1. a (111) superlattice of perovskite BaTiO3 and BaZrO3, 1 and 1 cation planes in turn, stress-free, space group Fm-3m, pseudocubic axes a ≤ b ≤ c, single domain at 0 K and fixed strain: DFT (LDA) (remark: the same calculation in r2SCAN+rVV10 missed its lab check) average total (electronic + ionic) dielectric constant 88.2, static dielectric constant perpendicular to the layers 88.2, static dielectric tensor component εaa 88.2, εb(0) 88.2, c-axis static dielectric constant 88.2
2. Sc-doped tetragonal (P42/nmc) Hf0.75Zr0.25O2 with Sc on 12.5% of cation sites and compensating vacancies on 3.12% of O sites, zero external stress, random alloy modelled by one Hf21Zr7Sc4O62 SQS: hybrid DFT (HSE06) (remark: the same calculation in r2SCAN+rVV10 missed its lab check; the tetragonal cell is distorted, and is tetragonal only on average) mean static relative permittivity at constant strain 32.2, ε_min^S (static, smallest principal value) 20.8, intermediate principal low-frequency dielectric constant at constant strain, ionic plus electronic 31.7, largest principal static dielectric constant at fixed strain 43.9
3. tetragonal (P42/nmc) ZrO2 with Sc on 12.5% of the cation sites and compensating vacancies on 3.12% of the O sites, clamped to the polar phase's (001) plane at +2% biaxial strain, in its own lowest orientation, one quasi-random Zr28Sc4O62 cell: DFT (LDA) (remark: the same calculation in r2SCAN+rVV10 missed its lab check; the tetragonal cell is distorted, and is tetragonal only on average) mean static relative permittivity at constant strain 18.1, out-of-plane static dielectric constant (constant strain, c axis in plane) 19.1, ε_min^S (static, smallest principal value) 15.5, intermediate principal low-frequency dielectric constant at constant strain, ionic plus electronic 19.4, largest principal static dielectric constant at fixed strain 19.6
4. polar orthorhombic (Pca21) HfO2 with Ca on 3.12% of the cation sites, compensating vacancies on 1.56% of the O sites and uncompensated vacancies on 1.56% of the O sites, stress-free, one quasi-random Hf31CaO62 cell: hybrid DFT (HSE06) (remark: not checked against measurements) mean static relative permittivity at constant strain 20.9, ε∞ (mean) 4.50, κ along the long axis a (static, fixed strain) 18.4, clamped static relative permittivity along b 22.1, ε33^S (static, polar axis c) 22.1